Simulation summary

1. TiSi2 in Cmcm, interstitial Si: r²SCAN (remark: another form has nearly the same energy) ΔV_rel, 216-site supercell 20.0 Å3, shortest defect–Si distance 2.21 Å